Calculated properties

At the EAM (force field) level, B2 W0.5Mo0.5 (space group Pm-3m) (+1.5% equibiaxial strain in (001)) shows an energy relative to the unstrained cell of 11.78 meV/atom and a mean in-plane stress, positive in tension of 7.819 GPa.
According to MACE-MPA-0+D3(BJ) (machine-learned potential), ordered AlP0.5As0.5 (space group Cm) (+0.5% uniaxial strain parallel to [100]) has an energy relative to the unstrained cell of 0.224 meV/atom and a uniaxial stress, positive in tension of 0.668 GPa.
At the revPBE+D3(BJ)-ATM level, NaCl-type lanthanum antimonide ((001) biaxial strain, ε∥ = +1.5%, ε⊥ = 0) shows an energy relative to the unstrained cell of 7.146 meV/atom and a mean in-plane stress, positive in tension of 2.174 GPa.
At the GFN1-xTB (tight binding) level, ordered Al0.75Ga0.25P (space group P-43m) (+0.8% equibiaxial strain in (111)) shows an energy relative to the unstrained cell of 1.136 meV/atom and a mean in-plane stress, positive in tension of 1.102 GPa.
At the MACE-MPA-0+D3(BJ) (machine-learned potential) level, GaAl6P7 (space group R3m) (+2% uniaxial strain parallel to [1-100]) shows an energy relative to the unstrained cell of 2.980 meV/atom and a uniaxial stress, positive in tension of 2.400 GPa.
At the MACE-MPA-0 (machine-learned potential) level, α-silicon nitride (space group P31c) (+1% equibiaxial strain in (0001)) shows an energy relative to the unstrained cell of 3.151 meV/atom and a mean in-plane stress, positive in tension of 4.709 GPa.
According to r2SCAN+rVV10, PbSbS2Br (space group C2/m) (-1% uniaxial strain parallel to [100]) has an energy relative to the unstrained cell of 0.349 meV/atom and a uniaxial stress, positive in tension of -0.395 GPa.
According to MACE-MPA-0 (machine-learned potential), BaSrRu2O6 (space group Amm2) (+1% uniaxial strain along [001]) has an energy relative to the unstrained cell of 0.578 meV/atom and a uniaxial stress, positive in tension of 1.412 GPa.
According to MACE-MPA-0 (machine-learned potential), cristobalite-type BPO4 (space group I-4) (+1% uniaxial strain along [100], other dimensions held) has an energy relative to the unstrained cell of 0.532 meV/atom and a uniaxial stress, positive in tension of 1.550 GPa.
At the CHGNet 0.3.0 (machine-learned potential) level, ZrTi2O6 (space group C2) ((100) biaxial strain, ε∥ = +1.5%, ε⊥ = 0) shows an energy relative to the unstrained cell of 3.196 meV/atom and a mean in-plane stress, positive in tension of 1.923 GPa.
At the PET-OMat-S (machine-learned potential) level, L10 NiFe (space group P4/mmm) (-4.5% equibiaxial strain in (001)) shows an energy relative to the unstrained cell of 25.54 meV/atom and a mean in-plane stress, positive in tension of -7.035 GPa.
At the MACE-MPA-0 (machine-learned potential) level, H2CdGeO4 (space group Pm) (-1% biaxial strain in the (001) plane) shows an energy relative to the unstrained cell of 1.223 meV/atom and a mean in-plane stress, positive in tension of -2.102 GPa.
According to DFT (PBE), Ga5P2Bi3 (space group Imm2) (-4.5% biaxial strain in the (100) plane, other dimensions held) has an energy relative to the unstrained cell of 44.12 meV/atom and a mean in-plane stress, positive in tension of -6.001 GPa.
According to AM05, ZrTiO4 (space group Pmma) (-4.5% biaxial strain in the (001) plane, other dimensions held) has an energy relative to the unstrained cell of 81.80 meV/atom and a mean in-plane stress, positive in tension of -25.29 GPa.
At the DFT (PBE) level, Ge2SiN4 (space group P21/m) ((001) biaxial strain, ε∥ = +3%, ε⊥ = 0) (remark: doubtful) shows an energy relative to the unstrained cell of 28.55 meV/atom.
At the SevenNet-l3i5 (machine-learned potential) level, GaAl5N6 (space group P31m) (+1% equibiaxial strain in (11-20)) shows an energy relative to the unstrained cell of 2.526 meV/atom and a mean in-plane stress, positive in tension of 3.714 GPa.
At the PET-OMat-S+D3(BJ) (machine-learned potential) level, Li2TaNbO6 (space group R3) (-1.6% uniaxial strain parallel to [0001]) shows an energy relative to the unstrained cell of 1.683 meV/atom and a uniaxial stress, positive in tension of -3.166 GPa.
According to PET-OMat-S (machine-learned potential), GeSi2N4 (space group P21/m) (+1% equibiaxial strain in (001)) has an energy relative to the unstrained cell of 2.776 meV/atom and a mean in-plane stress, positive in tension of 3.902 GPa.
According to PET-MAD-S 1.6+D3(BJ) (machine-learned potential), WSSe (space group P-3m1) (+1% equibiaxial strain in (0001)) has an energy relative to the unstrained cell of 3.305 meV/atom and a mean in-plane stress, positive in tension of 2.716 GPa.
According to r2SCAN+rVV10, α-tin monoxide (space group P4/nmm) (+1.5% equibiaxial strain in (001)) (remark: doubtful: it includes the strain energy of another functional's geometry) has an energy relative to the unstrained cell of 13.20 meV/atom.
At the DFT (PBE) level, a two-dimensional (2D) nanosheet of SnPt2Se6 (+0.5% equibiaxial in-plane strain) shows an energy relative to the unstrained cell of 0.564 meV/atom and a mean in-plane stress, positive in tension of 0.427 N/m.
According to r2SCAN+D3(BJ), MgPb (space group P4/mmm) (+2.4% equibiaxial strain in (001)) (remark: doubtful) has an energy relative to the unstrained cell of 6.425 meV/atom.
At the PET-MAD-S 1.6 (machine-learned potential) level, high quartz (silica) (-1% equibiaxial strain in (0001)) shows an energy relative to the unstrained cell of 1.216 meV/atom and a mean in-plane stress, positive in tension of -1.423 GPa.
According to SevenNet-l3i5 (machine-learned potential), barium vanadium sulfide (space group P63/mmc) (sheared by +4.5% between the [0001] and [1-100] axes) has an energy relative to the unstrained cell of 0.156 meV/atom and a shear stress of 0.077 GPa.
At the PET-OMAD-S+D3(BJ) (machine-learned potential) level, PbHgSeTe (space group P63mc) (+0.8% biaxial strain in the (0001) plane) shows an energy relative to the unstrained cell of 0.701 meV/atom and a mean in-plane stress, positive in tension of 0.435 GPa.
At the DFT-LDA level, In4Te2SeS (space group Fmm2) ((010) biaxial strain, ε∥ = +2%, ε⊥ = 0) shows an energy relative to the unstrained cell of 5.386 meV/atom and a mean in-plane stress, positive in tension of 1.484 GPa.
According to DFT (PBEsol), Cu2ZnSnS3Se (space group P1) (+2.4% uniaxial strain along [010]) has an energy relative to the unstrained cell of 1.780 meV/atom and a uniaxial stress, positive in tension of 1.234 GPa.
According to PET-OMat-S (machine-learned potential), Ba2SrTi3O9 (space group Cmm2) (-2.4% equibiaxial strain in (010)) has an energy relative to the unstrained cell of 11.75 meV/atom and a mean in-plane stress, positive in tension of -6.278 GPa.
According to SevenNet-0 (machine-learned potential), anatase-type zirconium dioxide (+1% equibiaxial strain in (001)) has an energy relative to the unstrained cell of 2.033 meV/atom and a mean in-plane stress, positive in tension of 2.171 GPa.
At the DFT (PBE) level, TlO4Cl (space group F-43m) (+0.75% equibiaxial strain in (110)) shows an energy relative to the unstrained cell of -0.060 meV/atom and a mean in-plane stress, positive in tension of 0.147 GPa.
According to PET-OMat-S (machine-learned potential), a two-dimensional (2D) nanosheet of ZrSnTe4 (+1.6% equibiaxial in-plane strain) has an energy relative to the unstrained cell of 3.404 meV/atom and a mean in-plane stress, positive in tension of 0.675 N/m.
At the PET-OMAD-S+D3(BJ) (machine-learned potential) level, a sheet of SnPtSe4 (+2.4% uniaxial strain in its plane, at right angles to a shortest lattice vector, other dimensions held) shows an energy relative to the unstrained cell of 4.501 meV/atom and a uniaxial stress, positive in tension of 1.508 N/m.